KCuTe (P-6m2, hexagonal) was studied in GW (G0W0 from PBEsol), where its computed VBM–CBM gap equals 1.33 eV.